Calculated properties

HSE06 hybrid DFT gives BaHfAs2O8 (No. 12) (under 4 GPa pressure) a theoretical smallest direct gap of 6.075 eV.
AM05 gives intermetallic AuIn2 (No. 225) (ε_biax = +1% in the (110) plane, all other strains zero) a density of states within about 0.2 eV of the Fermi level of 0.350 states/eV per atom and a mean Fermi velocity of 11.51 10⁵ m/s.
r2SCAN meta-GGA predicts that intermetallic Hf2Mn2Al3 (No. 191) (remark: not the ground state) has a volume of 17.1 Å³/atom.
GGA-PBEsol predicts that the calcium palladium germanide Ca2Pd3Ge (No. 166) has a volume of 18.2 Å³/atom.
r2SCANh predicts that the barium nickel oxide BaNiO3 (No. 186) (ε_biax = +2% in the (0001) plane) has a theoretical band gap of 2.76 eV.
r2SCAN meta-GGA gives La3Te2S (No. 164) (under 4 GPa pressure) a resistivity from phonons at 300 K (in the basal plane) of 40.02 μΩ cm, a resistivity from phonons at 300 K (along c) of 31.16 μΩ cm, an electron-phonon coupling constant λ of 0.413 and an electrons' mean free path at 300 K of 5.102 nm.
r2SCAN meta-GGA predicts that LaOBr (P4/nmm) (at 1 GPa) has a change in volume of -2.647 %.
r2SCAN meta-GGA predicts that InAl2P2N (Imm2) (remark: doubtful) has a hole mass (harmonic mean over directions) of 0.330 m_e.